Within HSE06, As1 Cl4 F1 Fr2 O1 [I4mm] (-1.6% strain applied along the [001] axis) is found to have a lattice parameter along the a axis of 7.231 angstrom, a c lattice constant of 10.59 angstrom, a mass per unit volume of 4.186 g/cm^3, an average nearest-neighbor distance of 2.422 angstrom, a shortest O–X distance (X in the first shell) of 1.649 angstrom and a longest O bond length in the first coordination shell of 1.649 angstrom. Within r²SCAN, At3 Ca1 Na1 [P6_3/mmc] (at 1 GPa) is found to have a lattice parameter along the a axis of 8.360 angstrom, a c lattice constant of 7.437 angstrom, a mass per unit volume of 5.113 g/cm^3, an average nearest-neighbor distance of 3.362 angstrom, a shortest At–X distance (X in the first shell) of 3.157 angstrom and a longest At bond length in the first coordination shell of 3.157 angstrom. Ag2 Ba1 S3 Se1 Si1 [P1] was studied in r²SCAN, where its lattice parameter along the a axis equals 6.282 angstrom, its lattice parameter b equals 6.318 angstrom, its c lattice constant equals 6.323 angstrom, its mass per unit volume equals 4.809 g/cm^3 and its average nearest-neighbor distance equals 2.388 angstrom. Within r²SCAN, Pd1 Pt1 Rh1 Ta1 [I-4m2] is found to have a lattice parameter along the a axis of 3.949 angstrom, a c lattice constant of 7.746 angstrom, a mass per unit volume of 16.09 g/cm^3 and an average nearest-neighbor distance of 2.766 angstrom.